crystal & space group & method & 300 K mean free path of conduction electrons [nm] \\
\hline
LiMg3InAl & P4mm & phonons alone in PBEsol, at 300 K & 13.0 \\